α-GaN, zinc dopant on a gallium site neighboring a zinc dopant on a gallium site (Zn(Ga)–Zn(Ga)), charge 0, spin 1, about Cs symmetry, nucleus: Ga with 4 N at 1.93 to 1.94 Å, 1.93 Å from the atom with the most spin
functional: PBEsol on HSE06 geometries
remark: probably depends on the cell's size; the isotropic part lacks core polarization
isotropic hf interaction constant a of ⁶⁹Ga: -36.4 MHz
Ga-69 dipolar hyperfine constant A_dip (A∥ = A_iso + 2A_dip): 1.94 MHz

β-Ga2O3 (space group C2/m), Rh on Ga's site, charge +2, spin 1, on the Ga site with 6 O at a mean 2.00 Å, about Cs symmetry, nucleus: Ga with 4 O at 1.81 to 1.91 Å, 3.38 Å from the atom with the most spin, mean of 2 alike
functional: HSE06
remark: the isotropic part lacks core polarization
isotropic hf interaction constant a of ⁶⁹Ga: -11.1 MHz
Ga-69 dipolar hyperfine constant A_dip (A∥ = A_iso + 2A_dip): 1.20 MHz